DFT results

In(OH)2(H2O)-AsH2 cluster (model of InAs) at the intermediate of In-As bond scission by H3O⁺ acid hydrolysis in water, 6 further explicit waters, etchant at 1 mol/L, hydrolysis; at this point: with the bond whole and no new group other than water on the metal by B3LYP-D4/C-PCM => In–As_LG distance (LG: leaving group) 2.764 angstrom